Calculated properties

r²SCAN+rVV10 gives interstitial Zr inside the layer in free-standing monolayer ZrNCl (β) (remark: the same atoms are lower as another defect; not checked against measurements) a binding energy of the free neutral atom to the sheet (positive if bound) of 2.21 eV.

rev-vdW-DF2 gives a single As atom adsorbed on a suspended 2H-WSe2 monolayer (remark: the same atoms are lower as another defect; not checked against measurements) a binding energy of the free neutral atom to the sheet (positive if bound) of 0.27 eV.

rev-vdW-DF2 predicts that aluminum ad-atom on a free-standing GaTe sheet one layer thick (remark: the same atoms are lower as another defect; not checked against measurements) has a binding energy of the free neutral atom to the sheet (positive if bound) of 1.33 eV.

rev-vdW-DF2 gives indium ad-atom on a free-standing GaSe sheet one layer thick (remark: a carrier spreads over the cell; not checked against measurements) a binding energy of the free neutral atom to the sheet (positive if bound) of 1.13 eV.

rev-vdW-DF2 predicts that a single Sc atom adsorbed on a suspended 2H-MoSe2 monolayer (remark: the same atoms are lower as another defect; not checked against measurements) has a binding energy of the free neutral atom to the sheet (positive if bound) of 1.92 eV.